Calculated properties

Calculations on a Mo atom (bonded to O and 4 Cl, and to N and Ta of the surface) of intact adsorbed MoOCl4 on distorted, bare (100) slab of cubic TaN (areal coverage of 0.65 per square nanometer) with r2SCAN ΔSCF on r2SCAN+rVV10 geometries (remark: its lab check passed, but had no case like this; the thin slab distorts; the surface is metastable, as it has a lower form; partly dissociated, with a bond stretched by over 18%; the slab is probably too thin, so it may be 0.4 eV off; its calibration, in a metal, may not carry over; at best metastable, as a reacted form is lower; less sure for a transition metal in a compound) yield a Mo 3d5/2 binding energy (referenced to the Fermi level, calibrated to one measured line) of 228.40 eV.
Calculations on a Mo atom (in C10H26MoN3O; bonded to 3 N and O, and to O of the surface) of the adsorbed product of the step O-Mo(NtBu)2(NMe2)* + H2O → O-Mo(NtBu)(NHtBu)(NMe2)(OH)* (earlier: Mo(NtBu)2(NMe2)2 binds at O-H and loses NMe2 as HNMe2) on silanol-terminated SiO$_2$ (α-cristobalite, (101) face) with 4.9 single ≡Si–OH sites per nm² (areal coverage of 0.61 per square nanometer) with PBEsol ΔSCF on r2SCAN+rVV10 geometries (remark: its lab check passed, but had no case like this; its calibration, in a metal, may not carry over; the product may have lower forms; functionals disagree widely; less sure for a transition metal in a compound) yield a BE(Mo 3d5/2) relative to E$_{vac}$ of the surface prior to adsorption (single-line experimental calibration) of 236.46 eV.
With LAK ΔSCF on r2SCAN geometries, we obtain for a Mo atom (bonded to 2 O at 2.06 to 2.09 Å and 9 Mo at 2.64 to 3.48 Å; bonded to the added O; in the electrode's outer plane) at interstitial O (1.5 Å outside the electrode's outer plane) in a stack of Mo(110)/m-HfO$_2$(010)/Mo(110) MIM structure with 5.6 added oxygen atoms per nm² (remark: atoms' shifts narrowly missed their lab check; one small model of the interface) a Mo 3d5/2 BE (vs. E$_F$, calibrated to one measured line) of 228.29 eV and a Mo 3d CLS vs. the average BE in the defect-free electrode interior of 0.10 eV.
With RPBE ΔSCF on r2SCAN+rVV10 geometries, we obtain for a surface Mo atom (bonded to 10 Mo, and to I of the adsorbate; level with the adsorbate-free surface's top heavy atom; one of 8 alike) beside reacted TiI4 (split into I3Ti (on Mo) and I (on Mo)) on bare Mo(110) slab (areal coverage of 0.89 per square nanometer) (remark: its lab check passed, but had no case like this; other products may be lower) a Mo 3d5/2 binding energy (referenced to the Fermi level, calibrated to one measured line) of 227.68 eV and a ΔBE(Mo 3d5/2) vs. the substrate peak of -0.22 eV.